{"compound": "C2H6 on the chlorinated rutile TiO2(110) surface carrying 2.6 terminal and 2.6 bridging Cl atoms per nm²", "system": "0.87 intact molecules per nm²", "method": "r²SCAN+rVV10", "shortest H(adsorbate)-Ti(surface) bond length [Å]": 2.39, "maximum change in C–H bond length upon adsorption [Å]": 0.011, "largest-magnitude change in C-C bond length on adsorption (signed) [Å]": -0.006}